DFT results

When Sc2BeZn [Fm-3m] is calculated with r2SCAN, the energy of formation is -0.2 eV/atom. When ordered Ba0.5Sr0.5O [P63/mmc, #194] (temperature: 300, carriers: holes, doping: 19) is calculated with r2SCAN, the share of polar phonons in the pure crystal's scattering of holes at 300 K is 97 %, the rate at which polar phonons scatter holes in the pure crystal at 300 K is 137.5 per ps, the holes' deformation potential is 2.2 eV, the electronic permittivity, as AMSET was given it is 3.9, the static permittivity, as AMSET was given it is 19.0 and the polar phonon's effective energy is 54 meV. We ran r2SCAN on Cs3Sc3Zr2S10 [Cm, #8] and found that its electronic permittivity is 5.24. We ran r²SCAN+U on spinel Ni2GeO4 and found that its largest atomic moment is 1.70 μB, its magnetisation is 0.00 T and its lead of parallel spins over the best other order is -3 meV per magnetic atom. Measurements on it find an ordered moment of 2.2 μB (cubic, for Ni, 4.2 K). When Mg5GeSb2 [R-3m, #166] is calculated with r²SCAN+rVV10, the hole mass in the heaviest direction is 1.10 mₑ, the holes' distance to the next band at their edge is 0.25 eV, the electrons' least distance to the next band, among the states near their edge is 0.27 eV, the holes' least distance to the next band, among the states near their edge is 0.16 eV and the complexity factor of the electrons is 3.6. We ran r2SCAN on BN(110) [F-43m, #216] and found that its ionization energy is 6.1 eV. When Na2Sr2Ti4VSi2O16(PO4) [C2, #5] is calculated with r2SCAN, the largest coupling of a longitudinal thickness vibration is 3.7 %, the largest longitudinal piezoelectric stress coefficient is 1.04 C/m², the largest transverse coefficient e31,f of a clamped film is 2.63 C/m², the largest longitudinal piezoelectric voltage coefficient is 57.0 mV m/N, the largest harvesting figure e31,f²/ε is 8.2 GPa and the hydrostatic piezoelectric coefficient is 4.3 pC/N. When beta-PbO is calculated with rev-vdW-DF2, the energy of formation is -1.2 eV/atom. Measurements on PbO (Pbcm) find a formation enthalpy of -217.8 kJ/mol, or -1.129 eV/atom (298.15 K, yellow form). We ran r2SCAN on LuFe2B2 [I4/mmm, #139] (spin polarisation off) and found that its shear modulus is 86.8 GPa and its Young's modulus is 209 GPa. When HfZnGaAl [Pmmm, #47] is calculated with r2SCAN, the phonon-limited resistivity at 300 K is 7 μΩ cm. We ran r2SCAN on Ba3Ni4P4H2 [P4mm, #99] and found that its energy of formation is -0.8 eV/atom. When CuBeF4 [P21/c, #14] is calculated with r²SCAN+rVV10, the density is 3.68 g/cm³ and the cohesive energy is 4.58 eV/atom.